First-principles data

compound & case & method & distance from the Pd atom to its nearest neighbour, Te (charge +1) [Å] & displacement of the Pd atom from the lattice site (charge +1) [Å] & distance from the Pd atom to its nearest neighbour, Te (charge 0) [Å] & displacement of the Pd atom from the lattice site (charge 0) [Å] \\
\hline
α-arsenic(III) telluride & Pd_As defect, Wyckoff position 4i, 6-fold coordinated by Te, average bond length 2.87 Å & r2SCAN+rVV10 & 2.64 & 0.15 & 2.63 & 0.13 \\